Computed values

melt-quenched amorphous InGaZnO4 (quench rate 270 K/ps), O atom (bonded to 2 Ga and 2 Zn; 3.21 Å from the defect) at an O vacancy holding one H (charge +1; as H on metal; the missing O was bonded to 2 In and 2 Zn; nearest metals Zn at 1.8 Å, Zn at 1.8 Å, In at 2.6 Å, In at 2.7 Å and Ga at 2.8 Å) | r2SCAN (remark: not checked against measurements; a learned potential made the glass; without the cell's charged background, about 0.2 eV higher per unit of positive charge; with the core hole its sign may differ) | initial-state oxygen 1s core-electron binding energy minus its mean value in the film without defects 0.81 eV | initial-state O 1s core-level binding energy shift relative to the same atom in the defect-free structure 0.00 eV